Computed values

## initially bare rutile GeO2(110), after adsorbing 2.8 HCl per nm², 1.07 nm² cell
r2SCAN+rVV10 results
remark: from a provisional projection; sensitive to the slab's thickness
bond-averaged H-O ICOHP for added H atoms with O coordination number 1: -8.82 eV
mean ICOBI per H–O bond, added H with 1 O neighbours: 0.72

## AlP (F-43m) with O on 6.25% of the P sites (1.5×10²¹ cm⁻³), periodic array of neutral dopants, at the undoped r2SCAN lattice, site symmetry 3m, no spin-orbit coupling
LAK on r2SCAN geometries results
remark: not checked against measurements
calculated mean energy of the majority-spin in-gap impurity band above the valence band maximum: 1.53 eV
calculated offset from the valence band maximum to the bottom of the majority-spin in-gap dopant band: 1.24 eV
calculated top of the spin-up (majority) in-gap impurity band, referenced to the valence band top: 1.59 eV
occupied fraction of the impurity-derived majority-spin gap states: 100 %
dopant (O) contribution to the spin-majority defect band in the gap: 14 %
contribution from the neighbours of O to the impurity band in the band gap (majority spin): 37 %

## magnesia, pair made of interstitial hydrogen and lithium substituting for magnesium, charge -1, spin 1/2, about C3v symmetry, nucleus: Mg with 1 H at 1.97 Å and 6 O at 2.10 to 2.14 Å, 1.97 Å from the atom with the most spin, mean of 3 alike
PBEsol on HSE06 geometries results
remark: this charge is never the stable one; the isotropic part lacks core polarization
²⁵Mg isotropic hyperfine coupling constant: 0.97 MHz
b(²⁵Mg) = (A∥ − a)/2: -0.55 MHz

## the aqueous cleavage of the Si-N bond of Si(NH2)2(OH)-NHSiH3 (a cluster model of silicon nitride) by acid hydrolysis with H3O⁺, 4 further explicit waters, etchant at 1 mol/L, an alternative to the lowest path found, associative path
r2SCAN-D4/SMD//B3LYP-D4 results
remark: this method missed its lab check; ωB97M-V's Si-N barriers are far below those from measured etch rates
Δ‡G at 25 °C (greatest increase from the reactants or any preceding local minimum): 56.0 kJ/mol

## ordered GeSe0.25S0.75 in P-1, triclinic, antimony substituting for selenium, alloy with an ordered atomic arrangement
DD-RSH-CAM results
remark: this charge state isn't settled
nearest-neighbour distance d_NN of Sb (neighbour: Ge), charge +3: 2.71 Å
off-centre displacement of the Sb atom at charge +3: 1.77 Å
nearest-neighbour distance d_NN of Sb (neighbour: S), charge +2: 2.55 Å
off-centre displacement of the Sb atom at charge +2: 0.80 Å

## In-Ga-Zn oxide (amorphous, 2:1:2 metal atomic ratio), O atom (bonded to 1 In, 1 Ga and 2 Zn at 1.88 to 2.22 Å), pristine structure from quench run 6
LAK on r2SCAN geometries results
remark: such values missed their lab check; a learned potential made the glass
NQCC C_Q for ¹⁷O: -0.91 MHz

## uncovered GaN(10-10), band of the symmetric C-H stretch of CH3 bonded to N (2 modes per cell) at the reacting site after the step SiMe3(NMe2) → SiMe3* + NMe2*, in-plane cell area of 1.0 nm²
PBEsol results
remark: the product may have lower forms
mean bond length ⟨r⟩ of the stretching bonds: 1.112 Å

## amorphous InGaZnO4, H atom (of a hydroxyl; nearest O at 0.970 and 2.41 Å; its O has Zn at 2.03 Å (which has 4 O), Zn at 2.07 Å (5 O), In at 2.35 Å (6 O)) at interstitial H (charge +1; as a hydroxyl; nearest metals In at 2.5 Å, Zn at 2.5 Å, Zn at 2.5 Å, Ga at 2.8 Å and Zn at 3.1 Å)
HSE06 on r2SCAN geometries results
remark: such values missed their lab check, which had only other elements; a learned potential made the glass
C_Q(²H): 0.291 MHz
η (EFG): 0.02

## aluminium nitride, pair made of zinc substituting for aluminum and carbon substituting for nitrogen, charge -1, spin 1/2, about C3v symmetry, nucleus: Zn with 3 N at 2.00 Å and 1 C at 2.12 Å, part of the defect, 2.12 Å from the atom with the most spin
PBEsol on HSE06 geometries results
zinc-67 nuclear quadrupole coupling constant (NQCC): 29.9 MHz
atomic spin population (Voronoi partitioning): 0.114 electrons

## amorphous form of In2O3, In atom (bonded to 5 O; 3.53 Å from the defect) at an O vacancy holding two H (charge 0; as two H on metals; the missing O was bonded to 4 In; nearest metals In at 2.0 Å, In at 2.2 Å, In at 2.3 Å, In at 2.4 Å and In at 3.3 Å)
LAK on r2SCAN geometries results
remark: such values missed their lab check, which had only other elements; a learned potential made the glass
¹¹⁵In NQCC (C_Q): 237 MHz

## Zn on Si's site near the interface of amorphous SiO2 on amorphous InGaZnO4, 1.0 Å into the amorphous SiO2 from interface 1, at a site bonded to 4 O
HSE06 results
remark: one site in one model; this method missed its lab check
isotropic HFCC (17O) of the atom with the largest spin population, charge state 0: -24.6 MHz

## Pb-doped InAs (F-43m, 2.8×10²⁰ cm⁻³, 1.56% of In sites substituted), periodically repeated neutral impurity, at the pure host's r2SCAN+rVV10 lattice constants, SOC not included
LAK on r2SCAN geometries results
remark: not checked against measurements; one dopant per cell can't show mixed charge states; dopant states pin the Fermi level, so the carrier count is an estimate
n/N_D: 0.16